(111)-oriented CoSi2 with a bare surface ending in the atomic planes Si, Co, Si, surface Co atom (bonded to 7 Si, and to C of the adsorbate; 0.3 Å below the adsorbate-free surface's top heavy atom) beside reacted COS (split into CO (on Co) and S (on Co and Si)), surface concentration Γ = 0.91 nm⁻²; PBEsol ΔSCF on r2SCAN+rVV10 geometries (remark: its lab check passed, but had no case like this; its calibration, in a metal, may not carry over; other products may be lower); Co 2p3/2 XPS peak position on a Fermi-referenced binding-energy scale calibrated with one measured line: 779.12 eV
bare Co(0001), surface Co atom (bonded to 9 Co, and to F of the adsorbate; 0.1 Å above the adsorbate-free surface's top heavy atom; one of 3 alike) beside intact adsorbed MoF6, coverage 1.19 per nm²; r2SCAN ΔSCF on r2SCAN+rVV10 geometries (remark: its lab check passed, but had no case like this; its calibration, in a metal, may not carry over; at best metastable, as a reacted form is lower; about the mean of a spin-split line); Co 2p3/2 XPS peak position on a Fermi-referenced binding-energy scale calibrated with one measured line: 778.26 eV